First-principles data

| formula | space group | system | functional | CBM depth below vacuum [eV] |
|---|---|---|---|---|
| cubic Rb3Bi(110) | - | 9.5 Å thick film | HSE06 | 2.59 |
| InGa3PAs3 | R3m | (11-20) surface, 10.1 Å film | HSEsol+SOC | 4.03 |
| tetragonal Li4OBr2(100) | No. 139 | 9.7 Å thick film | WC | 1.80 |
| HfZrSn2S8 | - | (100) film, ~12 Å thick | HISS | 5.26 |